First-principles data

## low-density amorphous structure of InGaZnO$_{4}$ at 5.24 grams per cubic centimetre, Ga atom (bonded to 4 O; 3.57 Å from the defect) at an O vacancy (charge +2; the missing O was bonded to 1 In, 1 Ga and 1 Zn; nearest metals In at 2.2 Å, Zn at 2.7 Å, Ga at 2.8 Å, Zn at 3.0 Å and Zn at 3.2 Å)
HSE06 on r2SCAN geometries results
remark: such values missed their lab check; a learned potential made the glass
⁷¹Ga quadrupole coupling C_Q (eQV_zz/h): -18.0 MHz